DFT results

Q: What does DFT-PBEsol give for Be1 Ca1 H1 P1 (space group P3m1) (remark: without LO-TO splitting)?
A: The highest zone-center phonon frequency is 1390 cm⁻¹.